Simulation summary

Task: estimate the DFT-r2SCAN result for CaSi on 3C-SiC(001).
Answer: interface energy 1.82 J m-2

Task: estimate the DFT-r2SCAN result for HfIr<sub>3</sub> on top of 3C-SiC (100).
Answer: interface energy 1.83 J m-2